r2SCAN+rVV10 gives La5GaTe4 (space group I4/m) an incompressibility of 57 GPa.
r²SCAN predicts that Y2Sc2Hg2O (space group I4/mmm) has an incompressibility of 92 GPa.